Calculated properties

Calculations on Nb2AlC MAX phase in P63/mmc with PBE yield a density of states within about 0.2 eV of the Fermi level of 0.396 states/eV per atom.

With optB86b-vdW, we obtain for Ni3Au3Sn2 in P-6m2 a density of states within about 0.2 eV of the Fermi level of 0.580 states/eV per atom.

With rVV10, we obtain for CuZn in Pm-3m, #221 (at the lattice parameters of AuZn) a density of states within about 0.2 eV of the Fermi level of 0.296 states/eV per atom and a mean Fermi velocity of 12.44 10⁵ m/s.

Calculations on NiAgIn in P3m1, #156 (at the lattice parameters of NiCuIn) with PBEsol yield a density of states within about 0.2 eV of the Fermi level of 0.418 states/eV per atom.

Calculations on Sr2RhO4 in I4/mmm, #139 with PBE yield a density of states within about 0.2 eV of the Fermi level of 0.435 states/eV per atom, a spin polarisation near the Fermi level of -47.50 % and a largest spin moment on one atom of 0.662 μB.

With PBEsol, we obtain for TiMoRu2 in P4/mmm, #123 (at the lattice parameters of TiTaRu2) a density of states within about 0.2 eV of the Fermi level of 0.900 states/eV per atom and a mean Fermi velocity of 3.289 10⁵ m/s.

With PBEsol, we obtain for Co2Pt2GaGe in P-6m2 (on the lattice of Co2Pt2SiGe) a density of states within about 0.2 eV of the Fermi level of 0.847 states/eV per atom, a spin polarisation near the Fermi level of -44.73 % and a largest spin moment on one atom of 0.843 μB.

With GFN1-xTB (tight binding), we obtain for NbWS4 in Cm (+2.4% biaxial strain in the (100) plane) a density of states within about 0.2 eV of the Fermi level of 0.816 states/eV per atom, an energy relative to the unstrained cell of 11.00 meV/atom and a mean in-plane stress, positive in tension of 4.002 GPa.

With PBE, we obtain for ordered Hf0.5Ti0.5B in Pmc21, #26 a density of states within about 0.2 eV of the Fermi level of 0.494 states/eV per atom.

With PBEsol, we obtain for a sheet of HfTe2 a density of states within about 0.2 eV of the Fermi level of 0.303 states/eV per atom and a mean in-plane Young's modulus of the sheet of 45.42 N/m.

With RPBE, we obtain for Pd2AuHg in Fm-3m, #225 a density of states within about 0.2 eV of the Fermi level of 0.287 states/eV per atom and a mean Fermi velocity of 8.161 10⁵ m/s.

With WC, we obtain for a sheet of NbSeTe a density of states within about 0.2 eV of the Fermi level of 1.020 states/eV per atom.

With rev-vdW-DF2, we obtain for Re2N3F3 in C2, #5 (uniaxial strain ∥ [001]: -0.75%) (remark: doubtful) a density of states within about 0.2 eV of the Fermi level of 0.123 states/eV per atom.

Calculations on InTe2 in P-3m1, #164 with PBE yield a density of states within about 0.2 eV of the Fermi level of 0.579 states/eV per atom.

With PBEsol, we obtain for delta′-NbN in P63/mmc a density of states within about 0.2 eV of the Fermi level of 0.201 states/eV per atom.

Calculations on L11 PtCu in R-3m (+2% uniaxial strain along [0001]) with LDA yield a density of states within about 0.2 eV of the Fermi level of 0.388 states/eV per atom, a mean Fermi velocity of 8.100 10⁵ m/s, an energy relative to the unstrained cell of 5.264 meV/atom and a uniaxial stress, positive in tension of 6.277 GPa.

With PBEsol, we obtain for K4CuP2 in R-3m, #166 a density of states within about 0.2 eV of the Fermi level of 0.553 states/eV per atom, a spin polarisation near the Fermi level of -47.13 % and a largest spin moment on one atom of 0.154 μB.

Calculations on orthorhombic CrB with revPBE yield a density of states within about 0.2 eV of the Fermi level of 0.662 states/eV per atom and a mean Fermi velocity of 3.412 10⁵ m/s.

With PBEsol, we obtain for NiRu in R-3m, #166 a density of states within about 0.2 eV of the Fermi level of 1.309 states/eV per atom and a mean Fermi velocity of 3.715 10⁵ m/s.

With PBE, we obtain for a sheet of AuGaSeTe a density of states within about 0.2 eV of the Fermi level of 0.610 states/eV per atom.

Calculations on Ba2AuSbTe4 in Pmmm, #47 with PBEsol (remark: doubtful) yield a density of states within about 0.2 eV of the Fermi level of 0.276 states/eV per atom.

With revTPSS, we obtain for MnGa2GeO6 in P-6m2, #187 a density of states within about 0.2 eV of the Fermi level of 0.094 states/eV per atom, a spin polarisation near the Fermi level of 33.94 % and a largest spin moment on one atom of 4.003 μB.

Calculations on WReO6 in P4/mmm, #123 ((001) in-plane biaxial strain of -3.6%, no out-of-plane cell relaxation) with r²SCAN yield a density of states within about 0.2 eV of the Fermi level of 0.157 states/eV per atom.

Calculations on Ta3MoSi4 in Pm with PBE yield a density of states within about 0.2 eV of the Fermi level of 0.554 states/eV per atom.